At the HSE06 level, tetragonal ZnRh2Cu (I-4m2) shows an average DOS within approximately ±0.2 eV of the Fermi level of 0.290 states/eV per atom, a spin polarisation in the vicinity of the Fermi level of -6.87 % and a largest atomic spin magnetic moment of 0.681 μ_B.